{"compound": "antiperovskite Ca₃BiN", "space_group": "Pm3̄m", "method": "HSE06", "computed bandgap [eV]": 1.03}